Computed values

Compound & Symmetry & System & expt. & Method & Remark & Result \\
\hline
HfMo3 & P4/mmm, no. 123 & - & - & HSE06 & - & min. optical phonon freq. at Γ (imag. as negative) 146.5 cm-1 \\
CaIrPtSi2 & I-4m2 & - & - & MACE-MPA-0 (machine-learned potential) & - & G_Hill 42.24 GPa; E_VRH 112.6 GPa; second-order elastic constant C11 181.8 GPa; second-order elastic constant C12 56.47 GPa; second-order elastic constant C13 87.38 GPa; second-order elastic constant C33 188.8 GPa \\
In3Al2As5 & R3m & - & - & HSE06 & - & min. optical phonon freq. at Γ (imag. as negative) 36.36 cm-1 \\
Sr2PtO4 & Imma & - & - & r2SCAN & without LO-TO splitting & highest-frequency Γ mode without LO–TO splitting 614 cm-1 \\
wurtzite cadmium(II) oxide & - & - & CdO (Fm-3m): optical gap = 2.5 eV & PBEsol+D3 & - & calculated bandgap energy 0.00 eV \\
La2YScO6 & P-6m2, no. 187 & - & - & r²SCAN+D3(BJ) & - & V/N 19.5 Å³/atom \\
NiCo & Pm-3m, no. 221 & - & - & PBEsol+DMFT & - & maximum long-time d-shell magnetic moment in the paramagnetic phase 1.588 μ_B; largest instantaneous d-shell moment m_inst 1.846 μ_B \\
B2CSe & I-42d, no. 122 & - & - & LDA & - & V/N 9.6 Å³/atom \\
Hf4Cr & I4/m & - & - & MACE-MPA-0 (machine-learned potential) & - & V/N 20.1 Å³/atom \\
MoIr5Al4 & P4/mmm, no. 123 & - & - & PET-OMAD-S (machine-learned potential) & - & formation energy -0.77 eV/atom \\
Lu4N3 & I4/mmm, no. 139 & - & - & r2SCAN & - & D_calc 11.52 g/cc; mean nearest-neighbour distance 2.332 Å; a-axis lattice constant 4.745 Å; c-axis length 9.498 Å; average Lu-site bond length (first coordination sphere) 2.363 Å \\
Cs2HfBrI5 & I4mm, no. 107 & - & - & r2SCAN & without LO-TO splitting & highest-frequency Γ mode without LO–TO splitting 190 cm-1 \\
Ga6PAs3Sb2 & P3m1 & - & - & GAM & - & formation energy -0.20 eV/atom \\
Ga8P3As4Sb & Pm & - & - & PBEsol & - & V/N 22.3 Å³/atom \\
Ga2SeTe2 & Cc, no. 9 & -1.5% biaxial strain in the (010) plane & - & r2SCAN & - & static dielectric constant κ 11.5 \\
Na3HF2 & P-3m1, no. 164 & - & - & r2SCAN & - & electron effective mass m* 0.55 m₀ \\